DFT results

compound & system & functional & length of the new Si-O bond in the product [Å] \\
\hline
α-cristobalite SiO$_{2}$(101) with a single-silanol density of 4.9 nm⁻² & reaction O-H* + Si(OMe)4 + MeNH2 → O-Si(OMe)3* + MeOH + MeNH2 (first ligand exchange), slab area 1.63 nm² per cell & r2SCAN+rVV10 & 1.61 \\